First-principles data

GGA-PBEsol run on Pb3CdSn2S6 in P-1, No. 2 finished: calculated largest gap near E_F = 0.206 eV, calculated HOMO-LUMO gap = 0.206 eV
r2SCAN meta-GGA run on Ti4GaN2 in Cmcm, No. 63 finished: DOS near E_F (about ±0.4 eV) = 0.446 states/eV per atom
r²SCAN+D3(BJ) run on BSF in Amm2, No. 38, neutral Li interstitial, 24 atoms per supercell, pure elements as reference finished: E_f = -0.48 eV
r2SCAN meta-GGA run on Nb2Sn in I4/mmm, No. 139 finished: a-axis length = 3.551 Å, unit-cell edge length c = 9.109 Å, volumetric mass density = 8.807 g cm⁻³, mean NN distance = 2.903 Å, smallest interatomic separation = 2.870 Å
PET-OMat-S (machine-learned potential) run on LaNi4Si2 in I4/mcm, No. 140 finished: volume = 14.2 Å³/atom
HSE06 hybrid DFT run on MgTiO3 in P-1, No. 2, (100) face, 10.0 Å thick layer finished: calculated E_g^dir = 5.216 eV [measured: bulk MgTiO3 (geikielite, R-3): band gap 3.7 eV]
r2SCAN meta-GGA run on YAgW2O8 in C2/m, No. 12, neutral Ag-on-W antisite defect (4-fold site), 24 atoms per supercell, pure elements as reference (remark: doubtful) finished: E_f = 12.78 eV
DFT-LDA run on MgAg2GeO4 in I-4, No. 82, (100) face, 5.0 Å thick layer finished: ionization potential (IP) = 5.84 eV
r2SCAN meta-GGA run on MgHfAs2 in R3m, No. 160, (11-20) face, 7.6 Å thick layer finished: ionization potential (IP) = 4.44 eV
PBEsol+DMFT run on CrMnIrSi in F-43m, No. 216, (110) face, 4.1 Å thick layer finished: maximum PM-phase persistent d-shell moment = 3.948 μB, maximum instantaneous local moment of a d shell = 4.039 μB
r2SCAN meta-GGA run on rock-salt ThC, (001) face, 10.6 Å thick layer finished: mean NN distance = 2.457 Å, distance between the top and bottom atomic planes of the slab = 7.953 Å, smallest interatomic separation = 2.444 Å
r2SCAN meta-GGA run on Ag3Al in C2/c, Pd substituting for Ag (next to 8 Ag and 4 Al), 1 in 24 finished: energy of substitution = -0.97 eV
GGA-PBEsol run on TiV8Mo3 in P3m1, No. 156, Mo-site Ta (next to 3 Mo, 1 Ti and 12 V), 1/9 substitution finished: DOS near E_F (about ±0.4 eV) = 0.824 states/eV per atom
GGA-PBEsol run on Cu3SbS4 in Pmn21, Ga substituting for Cu (site 2 of 2), 1 in 12 (remark: doubtful: the average over energy may be far from the value at the Fermi level itself, and can even change the other way) finished: DOS near E_F (about ±0.4 eV) = 0.395 states/eV per atom
r²SCAN+D3(BJ) run on HfSn2S3Se3 in R3, No. 146, atomically thin sheet, 1L (remark: doubtful) finished: EA = 5.58 eV
r2SCAN meta-GGA run on AuBi in Fm-3m, No. 225, (110) face, 18.6 Å thick layer finished: surface formation energy = 0.55 J m-2
GGA-PBEsol run on Sc4PdNi3 in R-3m, No. 166, (10-10) face, 6.5 Å thick layer finished: DOS near E_F (about ±0.2 eV) = 0.792 states/eV per atom
GGA-PBEsol run on Ba2ThCu2S5 in C2/m, No. 12 finished: calculated E_g^dir = 0.908 eV
PET-OMat-S (machine-learned potential) run on Hf6RuS in P-1, No. 2 finished: VRH shear modulus G = 49.16 GPa, Young's modulus E in the Hill approximation = 130.2 GPa, highest phonon frequency at q = 0 for the cell used in the calculation = 446.1 1/cm, Hill-averaged Poisson ratio = 0.324, polycrystalline P-wave velocity = 3.932 km s⁻¹, polycrystalline shear wave velocity = 2.006 km s⁻¹
GGA-PBEsol run on WPd12Sn3 in P4/mmm, No. 123, neutral Pd vacancy (site 3 of 5), 32 atoms per supercell, pure elements as reference finished: E_f = 1.42 eV
r²SCAN+D3(BJ)-ATM run on Pd5Ag4Zn in P4/mmm, No. 123, (110) face, 8.0 Å thick layer (remark: doubtful) finished: DOS near E_F (about ±0.2 eV) = 0.361 states/eV per atom
DFT-LDA run on TaMoTe4 in Pmn21, No. 31 finished: volume = 24.8 Å³/atom
r2SCAN meta-GGA run on VCrPd14 in P4/mmm, No. 123, neutral Pd vacancy (site 3 of 5), 32-atom supercell finished: DOS near E_F (about ±0.4 eV) = 1.200 states/eV per atom, spin polarisation in the vicinity of the Fermi level = 31.64 %, largest single-site spin moment (m_max) = 3.420 μB
rVV10 run on WMo4S8Se2 in Cm, Sc substituting for Mo (site 3 of 4), 1 in 12 (remark: doubtful: it relaxed to a cell whose proportions differ from the given one's by over 8%) finished: total spin magnetic moment of the cell = 0.223 μB, largest single-site spin moment (m_max) = 0.049 μB